We ran TASK on the (100) surface of CaWO4 (I41/amd) (3.7 Å film) and found that its theoretical smallest direct gap is 6.080 eV.
When a neutral vacancy on the vanadium sublattice in Ba2V2O5 (P4/mmm, No. 123) (36 atoms per supercell) is calculated with r²SCAN, the mean outward shift of the defect site's first shell of neighbours is 0.256 Å and the largest shift of a host atom is 0.373 Å.
When palladium replacing platinum in MgCu2-type BaPt2 (1-in-16 replacement) is calculated with HSE06, the substitution energy is 0.15 eV.
We ran PBEsol on Sc substituting for Ta in Ta2O5 (Cmmm) (1 in 12) (remark: doubtful: the moment doesn't fit the electron count, so bands are partly filled on this k-mesh) and found that its net spin moment of the cell is 0.648 μB and its largest spin moment on one atom is 0.086 μB.
When lithium replacing magnesium (site 2 of 3) in Mg3Cd3SSe5 (Cm, No. 8) (1-in-9 replacement) is calculated with r²SCAN, the lattice constant a is 15.62 Å, the lattice constant b is 4.217 Å, the lattice constant c is 10.11 Å, the mean distance from the doped site to its 4 nearest neighbours is 2.550 Å and the change in volume per atom is -0.535 %.
When gallium replacing zinc in Au7Zn (Fm-3m, No. 225) (1-in-4 replacement) is calculated with MACE-MPA-0 (machine-learned potential), the substitution energy is 0.13 eV.
When the (010) surface of SrLa7 (Immm) (11.4 Å film) is calculated with MS1, the density of states within about 0.2 eV of the Fermi level is 1.427 states/eV per atom.
When a (101) film of V8Pt (about 11 Å thick ({310} on the underlying cubic axes), with Nb for the outermost V) is calculated with HSEsol, the work function is 3.72 eV.